Calculated properties

| compound | space group | system | theory | result |
|---|---|---|---|---|
| Pd3P2S8 | P-3m1, #164 | isolated sheet, 2 layers thick | PBE+D3(BJ) | mean distance to the nearest neighbour 2.117 Å; height between the outermost atoms 16.10 Å; mean spacing of the layers 7.330 Å |
| MgCd3O4 | Amm2 | (010) surface, 8.7 Å film | DFT-PBEsol | mean distance to the nearest neighbour 2.046 Å; distance between the film's outermost nuclei 7.284 Å; shortest distance between two atoms 1.939 Å |
| TiVO4 | Pmn21 | (010) surface, 11.1 Å film | DFT-PBE | mean distance to the nearest neighbour 1.852 Å; distance between the film's outermost nuclei 9.895 Å; shortest distance between two atoms 1.657 Å |
| Ta2VW3 | Cmmm | (010) surface, 6.8 Å film | DFT-PBEsol | mean distance to the nearest neighbour 2.682 Å; distance between the film's outermost nuclei 4.636 Å; shortest distance between two atoms 2.613 Å |
| CuNiTe2 | - | slab cut parallel to the (10-10) plane, approximately 7 Å thick, with S on the outermost Te sites | DFT-PBE | mean distance to the nearest neighbour 2.508 Å; height between the outermost atoms 4.866 Å; distance from a replaced site to the nearest atom of the rest of the film 2.509 Å |
| K2S3 | Cmc21 | (100) surface, 7.1 Å film | DFT-PBEsol | mean distance to the nearest neighbour 2.484 Å; distance between the film's outermost nuclei 6.636 Å; shortest distance between two atoms 2.062 Å |
| Co | Fm-3m, #225 | (111)-oriented surface, 14.0 Å thick layer | DFT-PBEsol | mean distance to the nearest neighbour 2.430 Å; distance between the film's outermost nuclei 11.98 Å; shortest distance between two atoms 2.412 Å |
| HfTiTaN3 | P3m1 | (11-20) surface, 4.6 Å film | DFT (LDA) | mean distance to the nearest neighbour 2.079 Å; distance between the film's outermost nuclei 3.081 Å; shortest distance between two atoms 1.995 Å |
| HfSiC2 | P3m1, #156 | (11-20)-oriented surface, 5.0 Å thick layer | DFT-PBE | mean distance to the nearest neighbour 1.954 Å; distance between the film's outermost nuclei 3.648 Å; shortest distance between two atoms 1.803 Å |
| SiO2 | Pna21, #33 | (010)-oriented surface, 14.1 Å thick layer | DFT-PBEsol | mean distance to the nearest neighbour 1.603 Å; distance between the film's outermost nuclei 13.10 Å; shortest distance between two atoms 1.525 Å |
| BN | F-43m | (110) surface, 12.8 Å film | DFT-PBE | mean distance to the nearest neighbour 1.538 Å; distance between the film's outermost nuclei 11.53 Å; shortest distance between two atoms 1.460 Å |
| ordered Ge0.5Si0.5O2 | C2221, #20 | (110)-oriented surface, 15.0 Å thick layer | DFT-PBEsol | mean distance to the nearest neighbour 1.646 Å; distance between the film's outermost nuclei 13.89 Å; shortest distance between two atoms 1.604 Å |
| InGaSe2 | Pm | sheet, 2 layers | PBE+D3(BJ) | mean distance to the nearest neighbour 2.531 Å; height between the outermost atoms 13.39 Å; mean spacing of the layers 8.166 Å |
| FeSi-type MnSi | - | (001)-oriented surface, 4.5 Å thick layer | DFT-PBE | mean distance to the nearest neighbour 2.359 Å; distance between the film's outermost nuclei 3.053 Å; shortest distance between two atoms 2.331 Å |
| ordered Zr0.5Ti0.5S3 | - | isolated sheet | DFT-r2SCAN | mean distance to the nearest neighbour 2.293 Å; height between the outermost atoms 5.794 Å; lattice constant a 3.536 Å; lattice constant b 5.121 Å; mean distance from Ti to its 8 nearest neighbours 2.556 Å; mean distance from Zr to its 8 nearest neighbours 2.628 Å |
| ordered In0.5Ga0.5P0.5Sb0.5 | R3m, #160 | (11-20)-oriented surface, 4.3 Å thick layer | DFT-PBE | mean distance to the nearest neighbour 2.477 Å; distance between the film's outermost nuclei 3.239 Å; shortest distance between two atoms 2.322 Å |
| In3Ga3Sb2As4 | Cm | (010) surface, 6.4 Å film | DFT-r2SCAN | mean distance to the nearest neighbour 2.536 Å; distance between the film's outermost nuclei 4.908 Å; shortest distance between two atoms 2.440 Å |
| Pb4S3O | - | sheet | DFT-PBE | mean distance to the nearest neighbour 2.612 Å; height between the outermost atoms 2.433 Å; lattice constant a 6.852 Å; mean distance from O to its 4 nearest neighbours 2.506 Å; mean distance from S to its 4 nearest neighbours 2.787 Å |
| Si3N4 | - | (0001) film, about 7 Å thick, with P for the outermost N | DFT-PBEsol | mean distance to the nearest neighbour 1.713 Å; height between the outermost atoms 8.091 Å; distance from a replaced site to the nearest atom of the rest of the film 2.253 Å |
| CsBSe3 | P21/c, #14 | (001)-oriented surface, 8.9 Å thick layer | DFT-PBEsol | mean distance to the nearest neighbour 2.325 Å; distance between the film's outermost nuclei 10.15 Å; shortest distance between two atoms 1.891 Å |
| PtNiSi2 | Pmn21 | (100) surface, 5.2 Å film | DFT-PBEsol | mean distance to the nearest neighbour 2.289 Å; distance between the film's outermost nuclei 3.397 Å; shortest distance between two atoms 2.231 Å |
| Mn3Ir | - | slab cut parallel to the (0001) plane, approximately 8 Å thick, with Mg on the outermost Mn sites | DFT (LDA) | mean distance to the nearest neighbour 2.414 Å; height between the outermost atoms 6.880 Å; distance from a replaced site to the nearest atom of the rest of the film 2.621 Å |
| corundum-type In2O3 | - | (0001)-oriented surface, 12.3 Å thick layer | DFT-PBE | mean distance to the nearest neighbour 2.111 Å; distance between the film's outermost nuclei 10.13 Å; shortest distance between two atoms 2.009 Å |
| GaAlO3 | R-3, #148 | (11-20)-oriented surface, 7.4 Å thick layer | DFT-PBE | mean distance to the nearest neighbour 1.856 Å; distance between the film's outermost nuclei 6.886 Å; shortest distance between two atoms 1.768 Å |